Formula & Symmetry & Case & Method & Remark & Result & expt. \\
\hline
Li8Mn3Ti4O15 & Cm & - & r2SCAN+U & - & total magnetic moment per atom 0.0 μ_B/atom & - \\
nickel ferrite & No. 8 & - & r2SCAN+U & - & total magnetic moment per atom 0.0 μ_B/atom & NiFe2O4 (spinel, Fd-3m): saturation moment per atom 0.329 μB (low temperature) \\
KMoAsS & R3m & - & r2SCAN+rVV10 & - & shear modulus G 45 GPa; E 112 GPa & - \\
WTiLa$_2$S$_6$ & No. 2 & no spin & r2SCAN+rVV10 & - & enthalpy of formation -1.8 eV atom⁻¹ & - \\
IrLa$_2$CaO$_6$ & No. 7 & - & DFT (r2SCAN) & the magnetic order is undecided & largest atomic magnetic moment 0.50 Bohr magnetons; magnetic polarization J 0.08 T; min(E$_{non}$-FM) − E$_{FM}$ 1 meV per magnetic atom & - \\
ZnMn3O4 & Pmm2 & (122) surface & r2SCAN+U & - & surface formation energy 1.1 J m-2 & - \\
boron sulfide(100) & No. 199 & - & DFT (r2SCAN) & - & E$_{vac}$ − E$_{VBM}$ 5.5 eV & - \\
Ni$_2$ZnGeO$_5$ & No. 74 & - & r2SCAN+U & - & magnetic polarization J 0.00 T; min(E$_{non}$-FM) − E$_{FM}$ -50 meV per magnetic atom & - \\